Calculated properties

Mo(110) with one threefold-site O atom per two top-layer Mo atoms (2×1 periodicity), surface O atom (bonded to 3 Mo, and to Si of the adsorbate; 0.3 Å above the adsorbate-free surface's top heavy atom) beside reacted SiMe3(OMe) (split into C3H9Si (on O) and CH3O (on Mo)), adsorbed at a surface density of 0.89 × 10¹⁴ per cm² / RPBE ΔSCF on r2SCAN+rVV10 geometries (remark: its lab check passed, but had no case like this; other products may be lower) / BE(O 1s) relative to the Fermi edge with single-line experimental calibration 531.45 eV
SiH$_2$N(CH$_3$)$_2$ adsorbed on the (110) facet of Mo$_3$Si with Si as the terminating layer / RPBE//rev-vdW-DF2 (remark: the same calculation in rev-vdW-DF2 missed its lab check) / reaction energy of formation from gaseous CH$_4$, NH$_3$, SiH$_4$ and H$_2$ 1.23 eV
β-Si3N4(0001) with 6.0 NH2 and 6.0 NH per nm², band of the Si-N stretch of NH2 bonded to Si (mixed with the motion of the slab's own bonds; one mode per cell) at the reacting site before the step N-H* + SiMe3Cl → N-SiMe2Cl* + CH4, 1.5 nm² cell / HSE06-D3(BJ) / mean bond distance of the stretching bonds 1.724 angstrom
4H-silicon carbide, Si-site Cd (CdSi), h configuration on the Si sublattice, M(q = -1) = 1 μ_B, M(q = -2) = 0 μ_B / DD-r2SCAN (remark: such values missed their lab check) / reorganization energy in charge state -1, from the optimized geometry of charge state -2 0.31 eV / S$_{HR}$ in charge state -1, from the geometry of charge state -2 4.8 / effective harmonic phonon energy of the q = -1 potential energy curve in the -1/-2 configuration coordinate diagram 56 meV / reorganization energy in charge state -2, from the optimized geometry of charge state -1 0.35 eV / S$_{HR}$ in charge state -2, from the geometry of charge state -1 5.0 / effective harmonic phonon energy of the q = -2 potential energy curve in the -1/-2 configuration coordinate diagram 61 meV
AlN, layered hexagonal, buckling suppressed by constraint, Y dopant on 16.7% of cation sites, fully relaxed Al$_{40}$Y$_8$N$_{48}$ supercell, one special quasi-random structure / HSE06 on r2SCAN+rVV10 geometries (remark: not checked against measurements) / E − E$_{wz}$ 230.0 meV per formula unit
free-standing monolayer 1H-WS2 with O in place of one S of the upper face, periodically repeated sheet, 81 atoms in the repeat unit / HSE06+rVV10 on r2SCAN+rVV10 geometries / highest filled level relative to the vacuum (upper face) -6.23 eV / lowest empty level relative to the vacuum (upper face) -3.89 eV
dissociation of adsorbed H$_2$ into 2 adsorbed H atoms on Ir(111) at a F precoverage of 7.8 nm⁻², 1.03 nm² surface supercell / r2SCAN+rVV10//rev-vdW-DF2 (remark: the same calculation in rev-vdW-DF2 missed its lab check on clean surfaces' barriers; an adsorbed state may be short-lived) / E$_{TS}$ − E$_{IS}$, with the adsorbed reactant as initial state 0.06 eV
SiO$_2$(101) (α-cristobalite, single SiOH: 4.9 nm⁻²), O atom (in C4H11HfO3; bonded to C and Hf; one of 2 alike) of the adsorbed product of the step O-Hf(OEt)3* + H2O → O-Hf(OH)(OEt)2* + EtOH (earlier: Hf(OEt)4 monomer binds at O-H and loses OEt as EtOH), adsorbed at a surface density of 0.61 × 10¹⁴ per cm² / HSE06 ΔSCF on r2SCAN+rVV10 geometries (remark: its lab check passed, but had no case like this; the product may have lower forms) / O 1s BE (vs. E$_{vac}$ of the adsorbate-free surface, one-point calibration to experiment) 536.99 eV / O 1s BE shift from the substrate signal -0.96 eV
HfAl$_2$O$_5$ in non-crystalline form, one H2O molecule / rev-vdW-DF2 on r2SCAN+rVV10 geometries (remark: not checked against measurements; a learned potential made the glass; for the intact gas, which may also react with the glass; may be too low, as a cell with no path isn't counted; in some cells the gas reacts beyond the saddle) / median permeation barrier over 2 cells (highest point on the lowest-barrier path through the glass, relative to the free gas) 1.84 eV
wurtzite aluminum nitride (space group P6$_3$mc), N-site Cl (ClN), in the q = +2 charge state / DFT (PBEsol) / on-site IFC of Cl (softest axis) 9.2 eV/Å² / on-site IFC of Cl (intermediate axis) 10.7 eV/Å² / Cl self-force constant along the stiffest principal axis 10.7 eV/Å²
Ni$_2$Si thermal ALD (Ni(CH$_2$CHCH$_2$)$_2$ → SiHCl$_3$ → H$_2$) on Ni-terminated delta-Ni$_2$Si(100) (b < a < c), doses: 10 Pa for 2 s then 100 Pa for 10 s then 100 Pa for 10 s, with 5 s purges / a mean-field microkinetic model on rev-vdW-DF2 (worse than guessing on published processes) (remark: this model missed its lab check; growth from the precursor alone may be false; the precursor already loosens a ligand as it lands; the model has no sink for the precursor's carbon, so any that stays limits growth; unlimited, CVD-like growth from an endless supply of gas, with solid C favoured; the amount may depend on the film's assumed reach) / net number of Ni atoms deposited per unit area per cycle at 200 °C 16 atoms/nm² / net number of Si atoms deposited per unit area per cycle at 200 °C 8.0 atoms/nm²
gas-phase dissociative electron attachment e⁻ + GeH2(NMe2) → GeH2⁻ + NMe2 / r2SCAN-D4//ωB97X-D3(BJ) (remark: not checked against measurements) / thermodynamic threshold (T = 0 K) 0.86 eV